CsNa2 (space group No. 140) was studied in r2SCAN, where its ΔHf equals 0.04 eV per atom. Within r2SCAN, RhAsS (space group No. 198) is found to have a ΔHf of -0.74 eV per atom. K2PdS2 (space group No. 71) was studied in r2SCAN+rVV10, where its ΔHf equals -1.08 eV per atom. Within r2SCAN+U, TlNiCo3O8 (space group No. 12) is found to have a ΔHf of -0.98 eV per atom.